Simulation summary

Q: What does r²SCAN give for arsenic at the [1-10] tilt Σ3 (111) symmetric coincidence-site-lattice grain boundary in BCC Mo (substituted for the most compressed Mo atom, one solute atom per 0.69 nm² of grain boundary) (remark: this method missed its lab check)?
A: The solute segregation energy, referenced to a substitutional site in bulk Mo (negative values favour segregation) is -1.28 eV.